First-principles data

alpha-quartz silicon dioxide (P3$_2$21), $\mathrm{S_{O}}$ defect, total spin moment of 0 μB in the +2 charge state and 1 μB in the +1 charge state by DD-r2SCAN (remark: it has rearranged away from the named sites; the same atoms are lower as another defect; a lower electronic state was found; such values missed their lab check) -> vertical emission energy if radiative (electron capture at charge +2) 5.04 eV, vertical photoionization energy (hole release from charge +2) 5.54 eV
diamond cubic Si (Fd-3m), interstitial Ta, net spin 1 μB at charge 0 and 0 μB at charge -1 by HSE (remark: such energies were too low in their lab check) -> vertical emission energy if radiative (electron capture at charge 0) 0.08 eV, vertical photoionization energy (electron release from charge -1) 0.23 eV, vertical emission energy if radiative (hole capture at charge -1) 0.90 eV, vertical photoionization energy (hole release from charge 0) 1.05 eV
4H-carborundum (P6$_3$mc), $\mathrm{Pt_{Si}}$ defect, Si(h) site, total magnetization 1 μ_B (q = +1) and 2 μ_B (q = 0) by HSE (remark: the spin is unsure; such energies were too low in their lab check) -> vertical emission energy if radiative (electron capture at charge +1) 1.70 eV, vertical photoionization energy (electron release from charge 0) 2.29 eV, vertical emission energy if radiative (hole capture at charge 0) 0.85 eV, vertical photoionization energy (hole release from charge +1) 1.44 eV
m-hafnium dioxide, $\mathrm{Fe_{Hf}}$ defect, total spin moment of 5 μB in the -1 charge state and 4 μB in the -2 charge state by DD-r2SCAN (remark: such values missed their lab check) -> vertical emission energy if radiative (electron capture at charge -1) 1.48 eV, vertical photoionization energy (electron release from charge -2) 3.45 eV
monoclinic gallia, $\mathrm{Ni_{Ga}}$ defect, Ga site with 6 O ligands, mean bond length 2.00 Å, net spin moment 0 μB when the charge is +1 and 1 μB when it is 0 by HSE (remark: such energies were too low in their lab check) -> vertical emission energy if radiative (electron capture at charge +1) 2.14 eV, vertical photoionization energy (electron release from charge 0) 4.17 eV
α-Al2O3 (R-3c), Ir on Al's site, net spin 3 μB at charge +3 and 2 μB at charge +2 by HSE (remark: such energies were too low in their lab check) -> vertical emission energy if radiative (electron capture at charge +3) 6.92 eV, vertical photoionization energy (hole release from charge +3) 1.19 eV
beta-trisilicon tetranitride, $\mathrm{As_{N}}$ defect, 3-coordinate N site, mean N–Si bond length 1.74 Å, spin-only moments 1 μB (charge -1) and 0 μB (charge -2), charge -1 in a higher-lying local minimum by r²SCAN (remark: one charge is never the lowest (negative U); such energies were too low in their lab check) -> vertical emission energy if radiative (electron capture at charge -1) 1.03 eV, vertical photoionization energy (electron release from charge -2) 2.77 eV, vertical emission energy if radiative (hole capture at charge -2) 2.22 eV, vertical photoionization energy (hole release from charge -1) 3.96 eV
indium gallium zinc oxide (P2/m), $\mathrm{V_{Zn}}$-$\mathrm{H_{i}}$ pair, ordered cation arrangement, net magnetization 1 μB (q = 0), 0 μB (q = -1) by HSE (remark: one charge is never the lowest (negative U); such energies were too low in their lab check) -> vertical emission energy if radiative (electron capture at charge 0) 0.76 eV, vertical photoionization energy (hole release from charge 0) 2.26 eV